Calculated properties

revPBE predicts that CdSnCu2Se4 (C2) (remark: doubtful: it includes the strain energy of another functional's geometry) has an E_form of -0.14 eV/atom.
PET-OMat-S (machine-learned potential) predicts that LiGaSe2 (I-42d) has an E_form of -0.92 eV/atom.